Calculated properties

Task: estimate the HSE06 hybrid DFT result for the (100) surface of MgC2 (space group P42/mnm) (11.8 Å film).
Answer: ionization energy 7.1 eV